cubic titanium zinc carbide Ti3ZnC (Pm-3m) by DFT-r2SCAN -> density of states within about 0.2 eV of the Fermi energy 0.590 states/eV per atom, orientationally averaged unscreened plasma frequency 3.477 eV, direction-averaged ρλ 13.85 10⁻¹⁶ Ω m²
monoclinic niobium molybdenum silicide NbMoSi4 (C2/m), external pressure of 4.5 GPa by MS0 -> density of states within about 0.2 eV of the Fermi energy 0.265 states/eV per atom
tetragonal zirconium palladium hydride Zr2PdH2 (I4/mmm) by DFT (LDA) -> density of states within about 0.2 eV of the Fermi energy 0.682 states/eV per atom
PtNiGe2Si2 (R-3m) by DFT-r2SCAN -> density of states within about 0.2 eV of the Fermi energy 0.319 states/eV per atom
trigonal Zr3S4Te2 (P-3m1), external pressure of 6 GPa by LDA+SOC -> density of states within about 0.2 eV of the Fermi energy 0.285 states/eV per atom
TiPt2Ni (I-4m2) by DFT-HSE06 -> density of states within about 0.2 eV of the Fermi energy 0.396 states/eV per atom, mean Fermi speed 4.958 10⁵ m/s
tetragonal Pt-Au compound PtAu (P4/nmm) by SG4 -> density of states within about 0.2 eV of the Fermi energy 0.980 states/eV per atom, mean Fermi speed 3.826 10⁵ m/s, ΔE relative to the CuPt-type structure 3.25 meV/atom
orthorhombic calcium ruthenium carbide CaRu2C2 (Fddd) by DFT-HSE06 -> density of states within about 0.2 eV of the Fermi energy 0.117 states/eV per atom
cubic molybdenum diphosphide (Fd-3m) by rev-vdW-DF2 -> density of states within about 0.2 eV of the Fermi energy 0.784 states/eV per atom, elastic stiffness constant C11 48.80 GPa, elastic stiffness constant C12 45.68 GPa, elastic stiffness constant C44 -1.72 GPa
trigonal WVSe3Te (P3m1), with the lattice vectors of NbWSe3Te by DFT (LDA) -> density of states within about 0.2 eV of the Fermi energy 0.394 states/eV per atom, spin polarization ratio near the Fermi energy -3.50 %, highest spin magnetic moment among all atomic sites 0.623 Bohr magnetons
trigonal Y-Sc-Au-Ga compound YScAu2Ga2 (P-3m1) by DFT (LDA) -> density of states within about 0.2 eV of the Fermi energy 0.440 states/eV per atom
cubic Zn-Zr-Ru-Rh compound ZnZrRuRh (F-43m) by rSCAN -> density of states within about 0.2 eV of the Fermi energy 0.651 states/eV per atom, mean Fermi speed 4.485 10⁵ m/s
orthorhombic Mo-Cr compound Mo3Cr (Immm), (001)-plane biaxial strain: +1% by DFT (LDA) -> density of states within about 0.2 eV of the Fermi energy 0.696 states/eV per atom, mean Fermi speed 5.866 10⁵ m/s
orthorhombic W-Mo-Ru-Ir compound W2Mo4RuIr (Pmmm) by LAK -> density of states within about 0.2 eV of the Fermi energy 0.954 states/eV per atom
tetragonal zirconium gallium silicide Zr4GaSi (I422) by HISS -> density of states within about 0.2 eV of the Fermi energy 0.584 states/eV per atom
monoclinic Au2Ge2BiSb (Pm), uniaxial [001] strain of -1% by DFT-HSE06 (remark: doubtful: it relaxed to a cell whose proportions differ from the given one's by over 8%) -> density of states within about 0.2 eV of the Fermi energy 0.398 states/eV per atom, total energy per atom referenced to zero strain 0.487 meV/atom, tension-positive uniaxial stress -0.508 GPa
ScHf3Ti2 (P-62m) by DFT-HSE06 -> density of states within about 0.2 eV of the Fermi energy 0.504 states/eV per atom
orthorhombic hafnium tantalum nitride Hf2TaN (Cmmm) by OFR2 -> density of states within about 0.2 eV of the Fermi energy 0.419 states/eV per atom
W2Ru (Cmmm) by DFT-PBEsol -> density of states within about 0.2 eV of the Fermi energy 0.785 states/eV per atom, orientationally averaged unscreened plasma frequency 4.417 eV, direction-averaged ρλ 10.79 10⁻¹⁶ Ω m²
hexagonal titanium iridium nickel silicide Ti3Ir2NiSi3 (P-62m) by r2SCAN+rVV10 -> density of states within about 0.2 eV of the Fermi energy 0.857 states/eV per atom
ZrNb2CN2 (I4mm) by DFT-r2SCAN -> density of states within about 0.2 eV of the Fermi energy 0.304 states/eV per atom, orientationally averaged unscreened plasma frequency 7.229 eV, in-plane Drude plasma frequency 8.764 eV, c-axis Drude plasma frequency 1.783 eV, direction-averaged ρλ 8.330 10⁻¹⁶ Ω m², basal-plane ρλ 5.696 10⁻¹⁶ Ω m²
tetragonal yttrium zinc germanide YZn2Ge (P4/mmm), (001)-plane biaxial strain: +2.4% by AM05 -> density of states within about 0.2 eV of the Fermi energy 0.295 states/eV per atom, mean Fermi speed 8.829 10⁵ m/s, total energy per atom referenced to zero strain 11.97 meV/atom, mean in-plane stress σ∥ (positive = tensile) 4.170 GPa
orthorhombic In2Na4PSb (Amm2), with the lattice vectors of Na4Ag2PSb by MS1 -> density of states within about 0.2 eV of the Fermi energy 0.485 states/eV per atom
tetragonal ordered In0.5Ga0.5Bi (I-42d) by rev-vdW-DF2 -> density of states within about 0.2 eV of the Fermi energy 0.088 states/eV per atom